Simulation summary

ScCu on 3C-SiC(001) was studied in r2SCAN with HSE06 band edges (remark: this method failed its lab check), where its electron barrier equals 0.27 eV and its hole barrier equals 1.95 eV.
Within r2SCAN+rVV10, the Cr$_2$AlC(0001)/MgAl$_2$O$_4$(111) interface is found to have a shortest distance across of 2.04 Å and an interface dipole of 4.51 eV.
the SrZr$_{0.5}$Sn$_{0.5}$O$_3$/PbSnO$_3$ heterojunction on a (001) LaLuO$_3$ substrate was studied in a dielectric-dependent hybrid + spin-orbit coupling, where its hole barrier from the first layer into the second equals -1.021 eV, its theoretical first layer's gap equals 6.238 eV and its theoretical second layer's gap equals 2.843 eV.
Within r2SCAN+rVV10, the Mg$_2$SiO$_4$(100)/MgAl$_2$O$_4$(111) interface is found to have a work of separation of 3.05 J/m², a shortest distance across of 1.86 Å and an interface dipole of -0.13 eV.
the Y$_2$C$_3$(110)/Ca$_3$PN(110) interface was studied in r2SCAN+rVV10, where its shortest distance across equals 2.22 Å and its interface dipole equals 1.02 eV.
Within r2SCAN+rVV10, the TaO$_2$(100)/Ta$_3$N$_5$(110) interface (remark: this method failed a lab check: work of separation) is found to have a work of separation of 1.62 J/m².
Fm-3m LaN(100) on I41/amd TiO2(112) was studied in r2SCAN+rVV10, where its work of separation equals 1.09 J/m², its shortest distance across equals 2.52 Å and its interface dipole equals -2.13 eV.
Within a dielectric-dependent hybrid + spin-orbit coupling, CaZrO3/PbTiO3 on CaZrO3(001) is found to have a hole barrier from the first layer into the second of -1.537 eV, a theoretical first layer's gap of 6.155 eV and a theoretical second layer's gap of 2.338 eV.
Within r2SCAN+rVV10, the BaSrTi$_2$O$_6$(100) [perovskite (110)]/cubic GaN(110) interface is found to have a work of separation of 1.92 J/m² and a shortest distance across of 1.88 Å.
a film of TaPd$_2$ on Ge(001) was studied in r2SCAN, where its interface energy equals 0.45 J/m².
Within r2SCAN+rVV10 with HSE06 band edges, NbGa$_3$(101) deposited on Bi$_2$Se$_3$(0001) (remark: this method failed a lab check: a barrier's change between two metals on one substrate) is found to have a hole barrier of 0.71 eV.
Within r2SCAN+rVV10, the PtS$_2$(0001)/InN(0001)A interface is found to have a work of separation of 1.28 J/m² and a shortest distance across of 1.57 Å.
Sb(0001) bonded to SiC(110) (zinc blende type) was studied in r2SCAN+rVV10 with HSE06 band edges, where its electron barrier equals 0.51 eV.
the rhombohedral GeTe(11$\bar{2}$0)/ZnTe(110) interface was studied in r2SCAN+rVV10, where its work of separation equals 0.65 J/m², its shortest distance across equals 2.69 Å and its interface dipole equals -0.03 eV.
Within r2SCAN+rVV10, the ScSi(010)/InGaAs$_2$(100) [zincblende (110)] interface (remark: this method failed a lab check: work of separation) is found to have a work of separation of 1.40 J/m².
Within HSE06 + spin-orbit coupling, Al0.3125Ga0.6875N/In0.1875Al0.6875Ga0.125N on ZnO(0001) is found to have an electron barrier from the first layer into the second of -0.029 eV, a theoretical first layer's gap of 3.553 eV and a theoretical second layer's gap of 3.688 eV.
Na(110) on W-ended WC(0001) (tungsten carbide structure) was studied in r2SCAN+rVV10, where its work of separation equals 1.44 J/m², its work of adhesion (at most twice the metal's surface energy) equals 0.53 J/m², its contact angle equals 0 degrees and its spacing equals 2.87 Å.
the HfPdSn(110)/HfSiO$_4$(101) interface was studied in r2SCAN+rVV10, where its work of separation equals 1.56 J/m², its shortest distance across equals 2.13 Å and its interface dipole equals 2.13 eV.
a-ZrO$_2$ with a crystalline ScVC$_2$ metal gate, interfacial oxygen 2 nm⁻² was studied in r2SCAN (remark: a learned potential made the glass), where its work function of the parted electrode equals 4.316 eV and its unrelaxed work of separation equals 3.664 J/m².
the trigonal La$_2$O$_3$(0001)/cubic HfO$_2$(111) interface was studied in r2SCAN+rVV10, where its work of separation equals 1.41 J/m², its shortest distance across equals 1.95 Å and its interface dipole equals -1.11 eV.
Within r2SCAN+rVV10 with HSE06 band edges, SrAu$_2$O$_4$(110) on ZnSe(110) is found to have a valence offset (film less substrate) of -0.92 eV and a conduction offset (film less substrate) of -0.14 eV.
the Nb$_5$Te$_4$(110)/MnAs(10$\bar{1}$0) interface was studied in r2SCAN+rVV10, where its work of separation equals 0.78 J/m², its shortest distance across equals 2.72 Å and its contact potential equals -0.98 eV.
Within r2SCAN with HSE06 band edges, a film of TiN on CdZnTe$_2$(110) (remark: this method failed a lab check: a barrier's change between two contacts on one III–V crystal; this method failed a lab check: a barrier's change between two nitrides or other such compounds on Si or Ge) is found to have an electron barrier of 0.44 eV and a hole barrier of 1.03 eV.
the TiGa$_3$(112)/polar orthorhombic ZrO$_2$(100) interface was studied in r2SCAN+rVV10 (remark: this method failed a lab check: work of separation), where its work of separation equals 1.56 J/m².
Fm-3m Ca(100) on P4/nmm CaHI(001) was studied in r2SCAN+rVV10 with HSE06 band edges (remark: this method failed a lab check: a barrier's change between two metals on one substrate), where its electron barrier equals 0.18 eV and its hole barrier equals 3.73 eV.
the NbBO$_4$(100)/cubic ZrO$_2$(111) interface was studied in r2SCAN+rVV10, where its work of separation equals 1.14 J/m², its shortest distance across equals 1.99 Å and its interface dipole equals 0.80 eV.
Within r2SCAN+rVV10, the monoclinic Ga$_2$O$_3$(100)/cubic CsPbBr$_3$(100) interface is found to have a work of separation of 0.46 J/m², a shortest distance across of 2.91 Å and an interface dipole of 0.34 eV.
the Tc(0001)/ZnF$_2$(101) interface was studied in r2SCAN+rVV10 (remark: this method failed a lab check: work of separation), where its work of separation equals 1.15 J/m².
Within r2SCAN+rVV10, Sr(111) bonded to antifluorite-structured Li$_2$O(111) (remark: this method failed a lab check: a work of adhesion's change between two substrates) is found to have a work of separation of 0.26 J/m², a work of adhesion (at most twice the metal's surface energy) of 0.26 J/m² and a contact angle of 114 degrees.
Within r2SCAN+rVV10 with HSE06 band edges, Pnma Sb2Se3(100) on R-3m NaInS2(10-14) is found to have a valence offset (film less substrate) of 0.55 eV and a conduction offset (film less substrate) of -0.92 eV.
Within r2SCAN+rVV10 with HSE06 band edges, Si(110) on InGaSb$_2$(100) [zincblende (110)] is found to have a valence offset (film less substrate) of -0.42 eV and a conduction offset (film less substrate) of 0.59 eV.
Within r2SCAN with HSE06 band edges, a film of Nb$_2$AlC on N-terminated diamond(001) (remark: this method failed its lab check) is found to have an electron barrier of 3.41 eV and a hole barrier of 1.89 eV.